Simulation summary

| Formula | Space group | Theory | Density of states within about 0.2 eV of the Fermi energy [states/eV per atom] |
|---|---|---|---|
| NbHfS4 | #164 | r2SCAN+D3(BJ) | 0.375 |